First-principles data

With RPBE//r²SCAN+rVV10, we obtain for the reaction Mn(NH2)* + Cl* → Mn vacancy + MnCl(NH2)(g) at a top Mn atom (originally bonded to 5 Cl) on (10$\bar{1}$4)-oriented MnCl$_2$ surface (surface unit cell of 1.58 nm²) (remark: not checked against measurements) a desorption energy of the etch product of 1.44 eV.
With RPBE//r²SCAN+rVV10, we obtain for the reaction Mg(CH3CN)* + 2 F* → Mg vacancy + MgF2(CH3CN)(g) at a top Mg atom (originally bonded to 5 F) on (110)-oriented MgF$_2$ surface (surface unit cell of 1.58 nm²) (remark: not checked against measurements) a desorption energy of the etch product of 4.10 eV.
Calculations on the reaction Cu(dmpe)* + Cl* → Cu vacancy + CuCl(dmpe)(g) (dmpe = 1,2-bis(dimethylphosphino)ethane) at a top Cu atom (originally bonded to 3 Cl) on (110)-oriented CuCl surface (surface unit cell of 1.60 nm²) with ωB97M-V//r²SCAN+rVV10 (remark: not checked against measurements; the whole slab distorted, so it may not be the real surface) yield a desorption energy of the etch product of 2.90 eV.
Calculations on the reaction Al(PMe3)* + 3 F* → Al vacancy + AlF3(PMe3)(g) at a top Al atom (originally bonded to 6 F) on 6-coordinate surface site on α-AlF$_3$(01$\bar{1}$2) (surface unit cell of 1.92 nm²) with rev-vdW-DF2//r²SCAN+rVV10 (remark: not checked against measurements; a state may be metastable) yield a desorption energy of the etch product of 4.93 eV.